Fm-3m Au(100) on F-43m CdTe(100) | r2SCAN+rVV10 with HSE06 band edges (remark: this method failed a lab check: a barrier's change between two metals on one substrate) | n-type SBH 0.683 eV | p-type SBH 0.608 eV [lab value: Au on CdTe: Schottky barrier for electrons = 0.71 eV (300 K, vacuum cleaved, C-V), Schottky barrier for holes = 0.73 eV (interface Fermi level relative to valence band maximum)]
hexagonal Ti(10-10) on hexagonal BN(0001), lattice match 2 | r2SCAN+rVV10 with HSE06 band edges (remark: this method failed a lab check: a barrier's change between two metals on one substrate) | n-type SBH 1.98 eV | p-type SBH 3.54 eV
orthorhombic WTe2(001) on hexagonal GaN(10-10) | r2SCAN+rVV10 with HSE06 band edges (remark: this method failed a lab check: a barrier's change between two metals on one substrate) | n-type SBH 1.55 eV | p-type SBH 1.65 eV
tetragonal In(110) on tetragonal ZnP2(001) | r2SCAN+rVV10 with HSE06 band edges (remark: this method failed a lab check: a barrier's change between two metals on one substrate) | n-type SBH 0.847 eV | p-type SBH 1.28 eV
cubic ScAl3(111) on cubic CdF2(111) | r2SCAN+rVV10 with HSE06 band edges (remark: this method failed a lab check: a barrier's change between two metals on one substrate) | n-type SBH 0.0806 eV | p-type SBH 5.14 eV
Fm-3m Al(100) on Pnma SrZrO3(010), fit 3 | r2SCAN+rVV10 with HSE06 band edges (remark: this method failed a lab check: a barrier's change between two metals on one substrate) | n-type SBH 1.03 eV | p-type SBH 4.27 eV
Ti(0001) coating on rock salt-type LiF(110) | r2SCAN+rVV10 with HSE06 band edges | n-type SBH 4.49 eV
cubic NiAl(110) on orthorhombic Sr3Sn2O7(100) | r2SCAN+rVV10 with HSE06 band edges (remark: this method failed a lab check: a barrier's change between two metals on one substrate) | n-type SBH 0.164 eV | p-type SBH 3.97 eV
Os(0001) coating on monoclinic tungsten trioxide-type WO3(−101) | r2SCAN+rVV10 with HSE06 band edges | n-type SBH 0.0877 eV
rhombohedral Ti8C5(0001) on orthorhombic AlGaN2(010) [wurtzite (10-10)] | r2SCAN+rVV10 with HSE06 band edges (remark: this method failed a lab check: a barrier's change between two metals on one substrate) | n-type SBH 1.69 eV | p-type SBH 2.70 eV
GeSe monolayer on an Au(111) electrode | r2SCAN+rVV10 with HSE06 band edges (remark: this method failed a lab check: a barrier's change between two contacts, against spectra) | n-type SBH 1.17 eV | p-type SBH 0.700 eV
amorphous La0.6P0.4O1.9/GaN stack | r2SCAN with hybrid band edges (remark: a learned potential made the glass; this method failed a lab check: barrier for electrons) | CBO (insulator relative to the semiconductor) 3.51 eV